Relaxed structures from a DFT study of an adlayer of dmap on Al/Cu-terminated θ-CuAl2(101)

They can include metastable forms and reference structures, such as a clean host or a free molecule. Learned potentials proposed many of the starting structures, and made any amorphous part.

A slab (Al64C20Cu32H48N4O4), relaxed in rev-vdW-DF2 with the first 40 atoms held:
172
Lattice="14.366 0 0 -5.9777 13.0633 0 0 0 27.5" pbc="T T F"
Al 4.841 0.175 6
Al 9.481 1.808 6
Al -0.245 3.441 6
Al 4.395 5.074 6
Al 9.035 6.707 6
Al -0.691 8.339 6
Al 3.949 9.972 6
Al 8.589 11.605 6
Cu 0.677 1.055 6.348
Cu 5.317 2.688 6.348
Cu 9.958 4.321 6.348
Cu 0.232 5.954 6.348
Cu 4.872 7.587 6.348
Cu 9.512 9.22 6.348
Cu -0.214 10.852 6.348
Cu 4.426 12.485 6.348
Al 12.49 0.901 6.696
Al 2.764 2.534 6.696
Al 7.404 4.167 6.696
Al -2.322 5.8 6.696
Al 2.318 7.433 6.696
Al 6.958 9.066 6.696
Al -2.768 10.699 6.696
Al 1.872 12.332 6.696
Al 7.045 1.556 7.896
Al 11.685 3.189 7.896
Al 1.959 4.822 7.896
Al 6.599 6.455 7.896
Al -3.127 8.088 7.896
Al 1.513 9.721 7.896
Al 6.153 11.353 7.896
Al -3.573 12.986 7.896
Cu 4.492 1.402 8.244
Cu 9.132 3.035 8.244
Cu -0.594 4.668 8.244
Cu 4.046 6.301 8.244
Cu 8.686 7.934 8.244
Cu -1.04 9.567 8.244
Cu 3.6 11.2 8.244
Cu 8.24 12.833 8.244
Al 10.029 0.668 8.556
Al 0.321 2.287 8.645
Al 4.943 3.933 8.556
Al 9.602 5.554 8.645
Al -0.143 7.199 8.556
Al 4.515 8.819 8.645
Al 9.136 10.465 8.556
Al -0.571 12.085 8.645
Al 12.469 0.877 9.695
Al 7.383 4.145 9.695
Al 2.297 7.409 9.694
Al -2.789 10.675 9.695
Al 2.784 2.525 9.807
Al -2.3 5.79 9.808
Al 6.979 9.057 9.807
Al 1.893 12.323 9.806
Cu 3.612 0.168 10.237
Cu 8.295 1.715 10.164
Cu -1.473 3.433 10.238
Cu 3.209 4.979 10.163
Cu 7.807 6.7 10.237
Cu -1.877 8.245 10.163
Cu 2.72 9.966 10.238
Cu 7.402 11.512 10.165
Al 5.683 1.709 10.406
Al 0.599 4.972 10.406
Al 9.88 8.238 10.407
Al 4.791 11.505 10.409
Al 10.312 3.178 10.545
Al 5.226 6.443 10.545
Al 0.14 9.708 10.544
Al -4.946 12.974 10.546
Al 0.212 2.206 11.62
Al 9.493 5.474 11.619
Al 4.407 8.739 11.617
Al -0.679 12.005 11.617
Al 9.92 0.554 11.827
Al 4.837 3.823 11.825
Al -0.251 7.084 11.827
Al 9.031 10.352 11.825
Cu 7.15 0.487 11.975
Cu 12.001 1.983 11.957
Cu 2.065 3.751 11.976
Cu 6.917 5.253 11.959
Cu -3.019 7.017 11.977
Cu 1.83 8.513 11.956
Cu 6.26 10.282 11.977
Cu -3.255 11.78 11.957
Al 7.512 2.933 12.254
Al 2.429 6.196 12.254
Al -2.656 9.461 12.256
Al 6.619 12.727 12.258
Al 2.876 1.392 12.433
Al 12.153 4.655 12.434
Al 7.068 7.923 12.435
Al 1.978 11.189 12.43
O 4.147 2.652 13.244
O -0.936 5.903 13.245
O 8.345 9.177 13.243
O 3.247 12.445 13.247
H 10.031 3.172 14.175
H 4.953 6.437 14.18
H -0.118 9.658 14.164
H -5.199 12.945 14.174
H 12.345 2.177 14.418
H 7.275 5.459 14.427
H 2.206 8.724 14.423
H -2.876 11.99 14.425
H 0.546 1.6 14.534
H 9.829 4.894 14.534
H 4.74 8.16 14.534
H -0.37 11.376 14.516
N 2.543 0.961 14.563
N 11.814 4.219 14.566
N 6.73 7.497 14.568
N 1.635 10.754 14.556
C 4.311 2.649 14.672
C -0.76 5.882 14.671
C 8.514 9.167 14.671
C 3.394 12.45 14.677
C 1.115 0.707 14.814
H 10.67 1.089 14.787
C 10.382 3.991 14.815
H 5.613 4.348 14.771
C 5.299 7.26 14.818
H 0.573 7.559 14.78
C 0.208 10.489 14.802
H -4.528 10.851 14.772
H 4.418 0.031 14.856
H 5.124 1.934 14.91
H -0.694 3.26 14.87
H 0.043 5.15 14.894
H 8.593 6.553 14.879
H 9.32 8.441 14.902
H 3.514 9.837 14.857
H 4.208 11.739 14.928
H 8.933 1.473 14.985
H 2.235 2.976 15.03
C 12.604 3.06 15.023
H 3.881 4.734 14.998
H -2.828 6.237 15.046
C 7.527 6.345 15.03
H -1.153 7.968 15.03
H 6.443 9.516 15.035
C 2.452 9.616 15.02
H 8.11 11.255 15.01
H 1.313 12.769 15.014
C -2.623 12.88 15.022
C 9.726 0.748 15.228
C 2.981 2.191 15.246
C 4.676 4.007 15.225
C -0.366 7.226 15.238
C 7.181 8.723 15.249
C 8.899 10.518 15.228
C 2.06 11.989 15.24
C -2.092 5.44 15.252
H 0.942 0.46 15.879
H 10.203 3.747 15.88
H 5.121 7.019 15.883
H 0.032 10.244 15.867
H 12.412 2.865 16.096
H 7.334 6.151 16.103
H 2.271 9.427 16.095
H -2.801 12.69 16.098
H 9.846 0.696 16.323
H 3.037 2.034 16.341
H 4.812 3.949 16.318
H -2.032 5.275 16.346
H -0.221 7.151 16.328
H 7.239 8.566 16.344
H 9.04 10.452 16.32
H 2.106 11.835 16.336

A slab (Al64C20Cu32H48N4O4), relaxed in rev-vdW-DF2 with the first 40 atoms held:
172
Lattice="14.366 0 0 -5.9777 13.0633 0 0 0 27.5" pbc="T T F"
Al 4.841 0.175 6
Al 9.481 1.808 6
Al -0.245 3.441 6
Al 4.395 5.074 6
Al 9.035 6.707 6
Al -0.691 8.339 6
Al 3.949 9.972 6
Al 8.589 11.605 6
Cu 0.677 1.055 6.348
Cu 5.317 2.688 6.348
Cu 9.958 4.321 6.348
Cu 0.232 5.954 6.348
Cu 4.872 7.587 6.348
Cu 9.512 9.22 6.348
Cu -0.214 10.852 6.348
Cu 4.426 12.485 6.348
Al 12.49 0.901 6.696
Al 2.764 2.534 6.696
Al 7.404 4.167 6.696
Al -2.322 5.8 6.696
Al 2.318 7.433 6.696
Al 6.958 9.066 6.696
Al -2.768 10.699 6.696
Al 1.872 12.332 6.696
Al 7.045 1.556 7.896
Al 11.685 3.189 7.896
Al 1.959 4.822 7.896
Al 6.599 6.455 7.896
Al -3.127 8.088 7.896
Al 1.513 9.721 7.896
Al 6.153 11.353 7.896
Al -3.573 12.986 7.896
Cu 4.492 1.402 8.244
Cu 9.132 3.035 8.244
Cu -0.594 4.668 8.244
Cu 4.046 6.301 8.244
Cu 8.686 7.934 8.244
Cu -1.04 9.567 8.244
Cu 3.6 11.2 8.244
Cu 8.24 12.833 8.244
Al 10.036 0.67 8.559
Al 0.318 2.29 8.65
Al 4.949 3.931 8.553
Al 9.596 5.553 8.641
Al -0.145 7.197 8.553
Al 4.519 8.821 8.643
Al 9.136 10.467 8.559
Al -0.57 12.085 8.646
Al 12.47 0.886 9.716
Al 7.384 4.141 9.697
Al 2.295 7.416 9.681
Al -2.787 10.678 9.696
Al 2.786 2.519 9.804
Al -2.307 5.789 9.793
Al 6.979 9.061 9.812
Al 1.894 12.32 9.812
Cu 3.214 4.974 10.149
Cu 3.616 0.164 10.24
Cu 8.298 1.71 10.166
Cu 7.805 6.701 10.237
Cu -1.878 8.249 10.152
Cu 2.723 9.965 10.235
Cu 7.398 11.521 10.173
Cu -1.474 3.438 10.255
Al 5.688 1.701 10.409
Al 0.601 4.971 10.405
Al 9.87 8.259 10.396
Al 4.789 11.511 10.414
Al 5.228 6.442 10.543
Al 0.141 9.711 10.54
Al -4.945 12.981 10.549
Al 10.318 3.171 10.551
Al 0.214 2.212 11.633
Al 9.491 5.467 11.609
Al 4.407 8.738 11.619
Al -0.684 12 11.635
Al 9.909 0.546 11.849
Al 4.84 3.816 11.826
Al -0.233 7.099 11.794
Al 9.03 10.36 11.831
Cu -3.033 7.022 11.937
Cu 7.152 0.482 11.981
Cu 12.002 2.003 11.998
Cu 2.079 3.755 11.964
Cu 6.917 5.249 11.958
Cu 1.833 8.516 11.953
Cu 6.257 10.285 11.982
Cu -3.255 11.78 11.963
Al 2.478 6.209 12.224
Al 7.527 2.932 12.257
Al -2.646 9.457 12.258
Al 6.602 12.736 12.272
Al 2.868 1.393 12.438
Al 12.191 4.712 12.445
Al 7.074 7.926 12.434
Al 1.942 11.157 12.442
O 4.151 2.642 13.246
O -0.861 5.962 13.247
O 8.348 9.18 13.246
O 3.209 12.412 13.258
H 10.244 3.086 14.245
H 4.968 6.423 14.172
H -5.231 12.978 14.187
H -0.071 9.456 14.311
H 7.285 5.455 14.426
H -2.913 11.995 14.439
H 9.759 4.774 14.472
H 4.745 8.143 14.528
H 2.18 8.655 14.486
H -0.433 11.181 14.524
N 2.528 0.971 14.571
H 0.534 1.634 14.561
H 12.493 2.426 14.649
N 11.832 4.423 14.555
C -1.016 6.405 14.607
H -1.217 7.497 14.582
N 6.738 7.492 14.565
N 1.616 10.684 14.584
C 4.311 2.645 14.675
H -0.576 3.633 14.727
C 8.511 9.174 14.674
C 3.353 12.412 14.69
C 1.098 0.732 14.829
H 10.655 1.033 14.826
C 10.447 3.996 14.822
H 5.624 4.338 14.77
H 11.22 6.385 14.836
C 5.308 7.246 14.812
H 3.517 9.78 14.799
H -4.547 10.87 14.775
H 4.397 0.02 14.853
H 5.119 1.925 14.919
H 8.606 6.55 14.867
H 1.091 6.704 14.949
H 9.321 8.455 14.911
C 0.207 10.36 14.871
H 4.167 11.702 14.94
H 8.918 1.448 14.973
H 2.238 2.99 15.028
H 3.892 4.733 14.989
C 7.54 6.343 15.026
H 6.436 9.508 15.033
C 2.467 9.566 15.034
H 8.087 11.259 15.005
H 1.259 12.7 15.02
C -2.646 12.885 15.03
C 12.773 3.404 15.069
C 9.691 0.71 15.242
C 2.977 2.2 15.249
C 4.683 4.003 15.222
C -2.295 5.757 15.151
C 7.18 8.72 15.248
C 8.881 10.53 15.229
C 2.021 11.935 15.253
C 0.25 6.182 15.427
H 0.53 5.123 15.507
H 0.929 0.479 15.893
H 10.295 3.808 15.902
H 5.13 7.003 15.877
H 0.06 10.193 15.956
H 7.353 6.151 16.1
H 2.353 9.413 16.125
H -2.819 12.701 16.108
H 12.741 3.369 16.174
H 9.78 0.664 16.34
H 3.03 2.047 16.345
H 4.815 3.95 16.316
H -2.283 5.69 16.257
H 7.236 8.562 16.343
H 9.019 10.469 16.321
H 0.11 6.587 16.443
H 2.071 11.793 16.351

A slab (Al64C20Cu32H48N4O4), relaxed in rev-vdW-DF2 with the first 40 atoms held:
172
Lattice="14.366 0 0 -5.9777 13.0633 0 0 0 27.5" pbc="T T F"
Al 4.841 0.175 6
Al 9.481 1.808 6
Al -0.245 3.441 6
Al 4.395 5.074 6
Al 9.035 6.707 6
Al -0.691 8.339 6
Al 3.949 9.972 6
Al 8.589 11.605 6
Cu 0.677 1.055 6.348
Cu 5.317 2.688 6.348
Cu 9.958 4.321 6.348
Cu 0.232 5.954 6.348
Cu 4.872 7.587 6.348
Cu 9.512 9.22 6.348
Cu -0.214 10.852 6.348
Cu 4.426 12.485 6.348
Al 12.49 0.901 6.696
Al 2.764 2.534 6.696
Al 7.404 4.167 6.696
Al -2.322 5.8 6.696
Al 2.318 7.433 6.696
Al 6.958 9.066 6.696
Al -2.768 10.699 6.696
Al 1.872 12.332 6.696
Al 7.045 1.556 7.896
Al 11.685 3.189 7.896
Al 1.959 4.822 7.896
Al 6.599 6.455 7.896
Al -3.127 8.088 7.896
Al 1.513 9.721 7.896
Al 6.153 11.353 7.896
Al -3.573 12.986 7.896
Cu 4.492 1.402 8.244
Cu 9.132 3.035 8.244
Cu -0.594 4.668 8.244
Cu 4.046 6.301 8.244
Cu 8.686 7.934 8.244
Cu -1.04 9.567 8.244
Cu 3.6 11.2 8.244
Cu 8.24 12.833 8.244
Al 10.037 0.67 8.558
Al 0.319 2.29 8.65
Al 4.948 3.931 8.553
Al 9.597 5.554 8.64
Al -0.145 7.197 8.554
Al 4.518 8.821 8.643
Al 9.138 10.468 8.558
Al -0.569 12.084 8.647
Al 12.471 0.888 9.715
Al 7.384 4.141 9.695
Al 2.295 7.413 9.682
Al -2.787 10.678 9.699
Al 2.788 2.517 9.808
Al -2.306 5.789 9.793
Al 6.978 9.062 9.809
Al 1.894 12.319 9.812
Cu 3.214 4.973 10.149
Cu 3.618 0.162 10.24
Cu 8.3 1.709 10.164
Cu 7.806 6.702 10.239
Cu -1.878 8.251 10.154
Cu 2.724 9.964 10.236
Cu 7.4 11.521 10.172
Cu -1.472 3.439 10.255
Al 5.691 1.699 10.408
Al 0.604 4.966 10.407
Al 9.868 8.262 10.398
Al 4.788 11.514 10.413
Al 10.32 3.17 10.55
Al 5.229 6.439 10.541
Al 0.141 9.711 10.541
Al -4.943 12.983 10.551
Al 0.218 2.213 11.635
Al 9.492 5.465 11.608
Al 4.408 8.736 11.618
Al -0.681 12 11.641
Al 4.842 3.811 11.83
Al -0.232 7.097 11.792
Al 9.031 10.365 11.832
Al 9.913 0.548 11.851
Cu -3.035 7.022 11.936
Cu 7.156 0.482 11.982
Cu 12.005 2.006 11.999
Cu 2.086 3.752 11.968
Cu 6.917 5.245 11.956
Cu 1.835 8.512 11.951
Cu 6.254 10.288 11.979
Cu -3.252 11.783 11.966
Al 2.483 6.205 12.229
Al 7.54 2.932 12.254
Al -2.651 9.457 12.261
Al 6.606 12.74 12.268
Al 2.876 1.39 12.446
Al 12.191 4.713 12.447
Al 7.073 7.928 12.431
Al 1.951 11.159 12.441
O 4.172 2.627 13.249
O -0.861 5.966 13.248
O 8.335 9.195 13.248
O 3.218 12.413 13.259
H 5.014 6.358 14.168
H -5.256 13.034 14.208
H 10.252 3.081 14.251
H -0.04 9.435 14.309
H 7.339 5.464 14.427
H -2.954 11.978 14.436
H 9.759 4.766 14.477
H 4.73 8.069 14.524
H 2.211 8.646 14.476
H -0.412 11.157 14.54
N 2.539 0.968 14.587
H 0.569 1.696 14.585
N 11.835 4.426 14.557
C -1.022 6.415 14.606
H -1.228 7.505 14.574
N 6.746 7.487 14.557
N 1.64 10.672 14.582
H 12.508 2.433 14.651
C 4.366 2.595 14.673
H -0.569 3.649 14.73
C 8.475 9.213 14.679
C 3.369 12.407 14.689
C 1.103 0.775 14.85
H 10.665 1.033 14.829
C 10.452 3.992 14.827
H 5.726 4.251 14.772
H 11.214 6.386 14.834
H 8.643 6.594 14.832
C 5.325 7.193 14.807
H 3.549 9.775 14.769
H -4.631 10.944 14.777
H 5.157 1.846 14.882
H 1.084 6.726 14.949
H 9.301 8.522 14.939
C 0.236 10.337 14.876
H 4.187 11.7 14.933
H -1.599 13.027 14.875
H 8.927 1.441 14.983
C 7.586 6.363 15.014
H 6.387 9.495 15.013
C 2.503 9.557 15.02
H 7.991 11.293 14.97
H 1.275 12.684 15.031
C -2.67 12.854 15.039
H 2.31 2.99 15.069
C 12.781 3.413 15.071
H 4.011 4.683 15.05
C 9.703 0.705 15.247
C 4.79 3.929 15.242
C -2.298 5.762 15.151
C 7.149 8.729 15.24
C 8.798 10.587 15.22
C 3.031 2.178 15.268
C 2.042 11.922 15.256
C 0.244 6.2 15.428
H 0.53 5.144 15.512
H 0.93 0.526 15.914
H 10.303 3.805 15.907
H 5.158 6.945 15.872
H 0.096 10.159 15.96
H 7.424 6.177 16.093
H 2.405 9.403 16.112
H -2.858 12.664 16.113
H 12.75 3.379 16.177
H 9.795 0.654 16.345
H 4.95 3.844 16.329
H -2.286 5.697 16.256
H 7.197 8.576 16.336
H 8.919 10.546 16.315
H 3.1 2.013 16.361
H 0.101 6.609 16.443
H 2.097 11.773 16.353

A slab (Al64C20Cu32H48N4O4), relaxed in rev-vdW-DF2 with the first 40 atoms held:
172
Lattice="14.366 0 0 -5.9777 13.0633 0 0 0 27.5" pbc="T T F"
Al 4.841 0.175 6
Al 9.481 1.808 6
Al -0.245 3.441 6
Al 4.395 5.074 6
Al 9.035 6.707 6
Al -0.691 8.339 6
Al 3.949 9.972 6
Al 8.589 11.605 6
Cu 0.677 1.055 6.348
Cu 5.317 2.688 6.348
Cu 9.958 4.321 6.348
Cu 0.232 5.954 6.348
Cu 4.872 7.587 6.348
Cu 9.512 9.22 6.348
Cu -0.214 10.852 6.348
Cu 4.426 12.485 6.348
Al 12.49 0.901 6.696
Al 2.764 2.534 6.696
Al 7.404 4.167 6.696
Al -2.322 5.8 6.696
Al 2.318 7.433 6.696
Al 6.958 9.066 6.696
Al -2.768 10.699 6.696
Al 1.872 12.332 6.696
Al 7.045 1.556 7.896
Al 11.685 3.189 7.896
Al 1.959 4.822 7.896
Al 6.599 6.455 7.896
Al -3.127 8.088 7.896
Al 1.513 9.721 7.896
Al 6.153 11.353 7.896
Al -3.573 12.986 7.896
Cu 4.492 1.402 8.244
Cu 9.132 3.035 8.244
Cu -0.594 4.668 8.244
Cu 4.046 6.301 8.244
Cu 8.686 7.934 8.244
Cu -1.04 9.567 8.244
Cu 3.6 11.2 8.244
Cu 8.24 12.833 8.244
Al 10.036 0.67 8.559
Al 0.317 2.29 8.65
Al 4.949 3.931 8.553
Al 9.597 5.553 8.641
Al -0.144 7.197 8.553
Al 4.519 8.821 8.643
Al 9.136 10.467 8.559
Al -0.569 12.085 8.647
Al 12.47 0.886 9.716
Al 7.385 4.141 9.698
Al 2.295 7.416 9.681
Al -2.787 10.679 9.696
Al 2.787 2.519 9.804
Al -2.307 5.789 9.792
Al 6.979 9.061 9.813
Al 1.894 12.32 9.813
Cu 3.214 4.974 10.149
Cu 3.616 0.164 10.241
Cu 8.298 1.71 10.166
Cu 7.806 6.701 10.238
Cu -1.877 8.25 10.152
Cu 2.724 9.965 10.236
Cu 7.399 11.521 10.173
Cu -1.474 3.438 10.255
Al 5.689 1.701 10.409
Al 0.601 4.972 10.406
Al 9.87 8.26 10.397
Al 4.789 11.51 10.414
Al 5.229 6.442 10.543
Al 0.141 9.712 10.54
Al -4.944 12.981 10.55
Al 10.319 3.17 10.552
Al 0.216 2.213 11.633
Al 9.492 5.467 11.61
Al 4.408 8.737 11.621
Al -0.683 12 11.636
Al 4.841 3.817 11.826
Al -0.232 7.1 11.796
Al 9.031 10.36 11.833
Al 9.91 0.545 11.851
Cu -3.032 7.023 11.937
Cu 7.153 0.482 11.982
Cu 12.003 2.002 11.998
Cu 2.08 3.757 11.965
Cu 6.918 5.25 11.959
Cu 1.834 8.516 11.953
Cu 6.259 10.284 11.982
Cu -3.254 11.78 11.963
Al 2.483 6.21 12.226
Al 7.529 2.932 12.258
Al -2.642 9.458 12.258
Al 6.603 12.735 12.272
Al 2.869 1.394 12.438
Al 12.194 4.713 12.446
Al 7.079 7.926 12.438
Al 1.944 11.158 12.444
O 4.153 2.644 13.246
O -0.86 5.964 13.251
O 8.353 9.181 13.25
O 3.213 12.41 13.262
H 10.256 3.075 14.244
H 4.979 6.42 14.182
H -5.228 12.979 14.187
H -0.066 9.453 14.311
H 7.296 5.454 14.43
H -2.911 11.995 14.436
H 9.761 4.759 14.473
H 4.755 8.139 14.544
H 2.184 8.651 14.483
H -0.428 11.178 14.531
N 2.531 0.972 14.571
H 0.538 1.635 14.562
H 12.508 2.426 14.647
N 11.837 4.42 14.555
C -1.021 6.409 14.61
H -1.226 7.5 14.582
N 6.748 7.49 14.571
N 1.621 10.68 14.586
C 4.315 2.644 14.674
H -0.567 3.64 14.724
C 8.52 9.175 14.678
C 3.359 12.406 14.692
C 1.101 0.733 14.83
H 10.664 1.025 14.833
C 10.454 3.985 14.822
H 5.629 4.336 14.772
H 11.215 6.379 14.836
C 5.32 7.242 14.823
H 3.522 9.775 14.792
H -4.541 10.873 14.776
H 4.4 0.019 14.851
H 5.123 1.924 14.916
H 8.618 6.55 14.864
H 9.332 8.457 14.913
C 0.213 10.356 14.874
H 4.173 11.695 14.939
H 8.927 1.442 14.983
H 2.242 2.99 15.031
H 3.898 4.733 14.994
C 7.554 6.341 15.028
H 1.085 6.717 14.955
H 6.446 9.505 15.043
C 2.474 9.561 15.031
H 8.093 11.259 15.013
H 1.266 12.696 15.027
C -2.643 12.884 15.027
C 12.783 3.406 15.067
C 9.7 0.703 15.249
C 2.981 2.2 15.25
C 4.689 4.002 15.224
C -2.297 5.755 15.152
C 8.889 10.53 15.233
C 7.191 8.718 15.255
C 2.027 11.93 15.257
C 0.245 6.192 15.433
H 0.528 5.134 15.515
H 0.933 0.481 15.894
H 10.303 3.796 15.902
H 5.145 6.996 15.888
H 0.067 10.185 15.959
H 7.373 6.15 16.104
H 2.363 9.406 16.123
H -2.816 12.699 16.105
H 12.753 3.371 16.172
H 9.789 0.653 16.346
H 3.036 2.045 16.346
H 4.822 3.945 16.318
H -2.286 5.687 16.257
H 9.031 10.468 16.325
H 0.101 6.6 16.448
H 7.25 8.559 16.35
H 2.079 11.784 16.355

A slab (Al64C25Cu32H60N5O5), relaxed in rev-vdW-DF2 with the first 40 atoms held:
191
Lattice="14.366 0 0 -5.9777 13.0633 0 0 0 27.5" pbc="T T F"
Al 4.841 0.175 6
Al 9.481 1.808 6
Al -0.245 3.441 6
Al 4.395 5.074 6
Al 9.035 6.707 6
Al -0.691 8.339 6
Al 3.949 9.972 6
Al 8.589 11.605 6
Cu 0.677 1.055 6.348
Cu 5.317 2.688 6.348
Cu 9.958 4.321 6.348
Cu 0.232 5.954 6.348
Cu 4.872 7.587 6.348
Cu 9.512 9.22 6.348
Cu -0.214 10.852 6.348
Cu 4.426 12.485 6.348
Al 12.49 0.901 6.696
Al 2.764 2.534 6.696
Al 7.404 4.167 6.696
Al -2.322 5.8 6.696
Al 2.318 7.433 6.696
Al 6.958 9.066 6.696
Al -2.768 10.699 6.696
Al 1.872 12.332 6.696
Al 7.045 1.556 7.896
Al 11.685 3.189 7.896
Al 1.959 4.822 7.896
Al 6.599 6.455 7.896
Al -3.127 8.088 7.896
Al 1.513 9.721 7.896
Al 6.153 11.353 7.896
Al -3.573 12.986 7.896
Cu 4.492 1.402 8.244
Cu 9.132 3.035 8.244
Cu -0.594 4.668 8.244
Cu 4.046 6.301 8.244
Cu 8.686 7.934 8.244
Cu -1.04 9.567 8.244
Cu 3.6 11.2 8.244
Cu 8.24 12.833 8.244
Al 4.942 3.935 8.546
Al -0.135 7.192 8.547
Al 10.033 0.666 8.555
Al 0.297 2.294 8.65
Al 9.605 5.553 8.637
Al 4.524 8.832 8.646
Al 9.105 10.48 8.567
Al -0.561 12.09 8.631
Al 12.46 0.87 9.708
Al 7.38 4.159 9.677
Al 2.306 7.41 9.673
Al -2.794 10.675 9.659
Al 2.774 2.525 9.785
Al -2.302 5.776 9.773
Al 6.991 9.066 9.835
Al 1.908 12.324 9.794
Cu -1.872 8.235 10.135
Cu 3.62 0.17 10.238
Cu 8.304 1.711 10.153
Cu 3.217 4.975 10.153
Cu 7.829 6.698 10.228
Cu 2.741 9.972 10.242
Cu -1.477 3.419 10.293
Cu 7.383 11.574 10.28
Al 5.678 1.735 10.4
Al 0.595 4.948 10.413
Al 9.874 8.273 10.377
Al 5.238 6.465 10.542
Al 0.154 9.684 10.522
Al 4.781 11.553 10.481
Al -4.924 12.989 10.53
Al 10.341 3.127 10.56
Al 9.496 5.432 11.628
Al -0.677 11.992 11.572
Al 0.222 2.183 11.654
Al 4.429 8.738 11.651
Al 4.876 3.87 11.809
Al -0.207 7.11 11.75
Cu 7.135 0.506 11.938
Al 9.889 0.535 11.946
Cu -3.05 7.016 11.912
Cu 1.865 8.497 11.927
Al 9.022 10.339 11.876
Cu -3.257 11.745 11.916
Cu 12.018 1.876 11.979
Cu 2.079 3.747 11.964
Cu 6.929 5.291 11.959
Cu 6.288 10.264 11.982
Al 7.573 2.982 12.19
Al 2.498 6.202 12.229
Al -2.627 9.447 12.203
Al 2.959 1.421 12.394
Al -2.125 4.746 12.395
Al 1.87 11.151 12.404
Al 7.132 7.917 12.497
Al 6.624 12.698 12.746
O 4.184 2.73 13.223
O -0.855 6.04 13.22
O 8.478 9.094 13.275
O 2.953 12.505 13.365
H 0.141 8.998 14.095
H -4.774 12.602 14.108
H 10.713 2.735 14.21
H 4.943 6.673 14.345
H -0.637 10.578 14.314
H -2.474 11.974 14.34
H -0.262 3.806 14.413
H 7.171 5.322 14.401
H 4.761 0.147 14.543
N 2.777 0.88 14.471
H 0.699 1.191 14.502
H 12.97 2.436 14.473
H 9.925 4.301 14.516
N 12.039 4.322 14.457
H 2.447 8.708 14.493
N 1.468 10.573 14.478
O 7.025 12.571 14.505
C -1.07 6.461 14.58
H -1.406 7.518 14.554
C 8.861 8.883 14.646
H 7.748 1.516 14.729
C 4.308 2.77 14.654
N 6.899 7.41 14.664
H 9.592 8.048 14.656
C 0.163 9.924 14.686
H 3.523 10.103 14.694
C 1.417 0.401 14.752
C 10.769 3.659 14.805
H 5.364 4.627 14.756
H 11.179 6.17 14.848
H 5.045 8.385 14.794
H -3.952 10.373 14.777
H 0.618 12.44 14.812
C 2.749 12.648 14.791
H 5.203 2.174 14.929
C -1.199 3.446 14.862
H 3.597 4.792 14.926
H 8.624 6.21 14.87
H 1.008 6.945 14.922
C -2.223 12.91 14.862
H 2.199 2.818 14.993
C 7.542 6.137 15.041
C 5.462 7.39 14.995
C 2.545 9.692 14.976
H 9.486 1.59 15.101
C -2.254 5.646 15.114
C 3.042 2.134 15.197
C 4.47 4.173 15.192
H 8.779 10.951 15.239
C 1.495 11.873 15.161
C 8.571 1.016 15.266
H 6.916 9.395 15.299
C 9.481 10.105 15.291
H 3.619 12.195 15.288
H 11.333 0.393 15.364
C 0.205 6.377 15.413
C 7.573 8.52 15.36
H 5.329 10.871 15.368
H 0.565 5.347 15.539
C 6.22 12.817 15.642
H 1.321 0.111 15.813
H 0.006 9.7 15.759
H 10.741 3.423 15.884
H -1.128 3.419 15.961
H -2.248 12.756 15.959
H 7.348 5.913 16.108
H 5.307 7.121 16.057
H 2.482 9.59 16.077
H 13.763 1.12 16.201
H -2.206 5.522 16.213
C 5.732 11.475 16.194
H 8.354 1.023 16.348
H 3.106 1.95 16.287
H 4.585 4.152 16.288
H 9.712 9.89 16.348
H 1.427 11.742 16.26
H 0.022 6.809 16.411
H 7.741 8.269 16.427
H 6.584 10.934 16.631
C 12.998 0.53 16.717
H 4.965 11.572 16.978
H 7.563 12.861 17.367
N 12.231 1.475 17.535
H 10.378 0.475 17.568
H -0.422 2.642 17.901
C 11.122 0.882 18.263
C 13.125 2.159 18.456
H 10.628 1.66 18.864
H 11.443 0.067 18.954
H 12.573 2.935 19.009
H 13.585 1.466 19.199
